Simulation summary

| crystal | symmetry | functional | remark | formation energy [eV per atom] | observed |
|---|---|---|---|---|---|
| HfWSi | Fmmm | DFT (LDA) | doubtful: it includes the strain energy of another functional's geometry | -0.48 | - |
| LiCuAl₂Te₄ | I-4 | r²SCAN+D4 | doubtful: it includes the strain energy of another functional's geometry | -0.61 | - |
| CaZnCuGe₂ | I-4m2 | MS-PBEl | - | -0.38 | - |
| PtCu₃Al₄ | P4/mmm | DFT-HSE06 | - | -0.42 | - |
| YTi2TaO8 | I-4m2 | GAM | doubtful: it includes the strain energy of another functional's geometry | -2.58 | - |
| Sr₂Ga₂Al | Immm | MACE-MPA-0 (machine-learned potential) | doubtful: it relaxed to a cell whose proportions differ from the given one's by over 8% | -0.37 | - |
| Hg3CdSe2Te2 | R3m | r²SCAN+SOC | - | -0.35 | - |
| Hf₂SnSSe₅ | P3m1 | rVV10 | - | -1.01 | - |
| Sr₂Ga₂Si₂PN₅ | P1 | vdW-DF2 | doubtful: it includes the strain energy of another functional's geometry | -0.85 | - |
| YSc₃Al₂N₆ | P2/m | vdW-DF3-opt2 | - | -1.72 | - |
| TiMo₂Pt | F-43m | vdW-DF-cx | doubtful: it includes the strain energy of another functional's geometry | -0.24 | - |
| CaGeO₃ | R-3 | DFT (LDA) | doubtful: it includes the strain energy of another functional's geometry | -2.67 | CaGeO3 (triclinic, P-1): formation enthalpy = -1285.3 kJ/mol (298 K) |